Simulation summary

formula, space group, case, experiment, method, remark, surface energy [J/m2]
full-Heusler Ru2AlTi, -, "(110) surface plane, slab thickness = 4.3 Å", -, PET-OMAD-S (machine-learned potential), -, 2.54
ZrTiO4 (zirconium titanate), C2/m, "(001) surface plane, slab thickness = 14.4 Å", -, MACE-MPA-0 (machine-learned potential), -, 1.23
ZnScInO4, R3m, "(11-20) surface plane, slab thickness = 8.5 Å", -, PW91, doubtful: it includes the strain energy of another functional's geometry, 1.13
CaF2-type cobalt disilicide, -, "(111) surface plane, slab thickness = 15.3 Å", -, PET-MAD-S 1.6 (machine-learned potential), -, 1.50
TaAlCSi, R3m, "(11-20) surface plane, slab thickness = 9.2 Å", -, DFT-PBE, -, 1.85
anti-NiAs-type niobium nitride, -, "(10-10) surface plane, slab thickness = 10.3 Å", -, SevenNet-0 (machine-learned potential), -, 1.16
SrB6 (strontium hexaboride), Pm-3m, "(110) surface plane, slab thickness = 14.8 Å", -, DFT-PBEsol, -, 3.05
zinc-blende gallium arsenide, F-43m, "(110) surface plane, slab thickness = 12.2 Å", "surface energy 0.76 J/m² ((110) face, fracture surface energy)", PET-OMAD-S (machine-learned potential), -, 0.64
WCr2Si6, C222, "(001) surface, 19.2 Å film", -, DFT-PBE, doubtful: it includes the strain energy of another functional's geometry, 1.82
WGe2 (tungsten digermanide), I4/mmm, "(100) surface plane, slab thickness = 6.7 Å", -, optB86b-vdW, doubtful: it includes the strain energy of another functional's geometry, 2.23
Al3Rh, Pm-3m, "(111) surface plane, slab thickness = 6.7 Å", -, DFT-PBEsol, -, 0.94
In2GaAsSb2, Imm2, "(010) surface, 20.2 Å film", -, DFT-PBE, -, 0.38